First-principles data

Q: What does r²SCAN give for Si: the Si(001) surface with 1 N, 1 O and 1 Si added, structure 10b2c8?
A: The energy referenced to the starting point is 0.13 eV.